First-principles data

At the r2SCAN level, a Zn atom (neighbours O at 1.93, 2.06, 2.18 and 2.30 Å; H at 1.78 Å; nearest metal Zn at 2.82 Å; 1.78 Å from the defect) at an O vacancy holding one H (charge 0; as H on metal; the missing O was bonded to 1 Ga and 2 Zn; nearest metals Ga at 1.8 Å, Zn at 1.9 Å, Zn at 2.1 Å, Zn at 2.8 Å and Zn at 3.8 Å) in low-density a-InGaZnO4 model with ρ = 5.24 g·cm⁻³ (remark: a learned potential made the glass; it may ionize in a larger cell; this form is never the stable one in HSE06) shows a s-channel spin population in the atom's projector augmented-wave sphere of 0.012 electrons, an α minus β p-electron population in the atom's PAW sphere of 0.010 electrons and a d spin density integrated over the atom's PAW sphere of 0.006 electrons.